amorphous InGaZnO4, Zn atom (with a share of the trapped electrons; neighbours O at 2.02, 2.02 and 2.03 Å; nearest metal In at 2.50 Å; 5.41 Å from the defect) at an O vacancy holding one H (charge -1; as H on metal; the missing O was bonded to 1 In and 3 Zn; nearest metals Zn at 1.7 Å, Zn at 1.9 Å, Zn at 2.6 Å, In at 3.1 Å and Ga at 3.3 Å) by r²SCAN (remark: a learned potential made the glass; metals trap two of the electrons, and in HSE06 such forms are almost never as stable as charge +1) -> number of s electrons gained within the atom's sphere on introducing the defect 0.10